Calculated properties

## HfSi3O8 (space group R3m, rhombohedral)
PBEsol results
volume per atom: 19.8 A^3/atom